Computed values

Within DFT (PBE), a neutral Co vacancy (V<sub>Co</sub>) in beta-AlCo (32-atom simulation cell) (remark: doubtful: the average over energy may be far from the value at the Fermi level itself, and can even change the other way) is found to have a mean density of states in a window of roughly ±0.4 eV centred on E<sub>F</sub> of 0.463 states/eV per atom.
Neutral H in an interstitial position (H<sub>i</sub>) in body-centered cubic Li (54-atom simulation cell) was studied in DFT (PBE), where its mean density of states in a window of roughly ±0.4 eV centred on E<sub>F</sub> equals 0.471 states/eV per atom.